Computed values

## O vacancy with added H near the amorphous HfO₂/amorphous SiO₂ interface (model 2), 1.0 Å into the a-HfO₂ from interface 1
r2SCAN results
remark: one site in one model; shallow levels aren't counted; the passivant doesn't stay bonded at the defect; a nearby site is lower; a lower state of another sort isn't counted; its depth differs with its charge
stable charge with the Fermi level at the VBM of amorphous HfO2: 3 e
stable charge with the Fermi level at the CBM of amorphous HfO2: 1 e